DFT results

Within SevenNet-l3i5+D3(BJ) (machine-learned potential), BaAgNaSe2 (Cmme, No. 67) is found to have an E_f of -1.1 eV/atom.

Within r2SCAN+D3(BJ), HfTaSe4 (P-3m1, No. 164) ((0001) biaxial strain, ε = +1.5%) is found to have a density of states within about 0.2 eV of the Fermi energy of 0.405 states/eV per atom, an elastic strain energy of 4.765 meV/atom and a direction-averaged in-plane stress σip (positive for tension) of 2.232 GPa.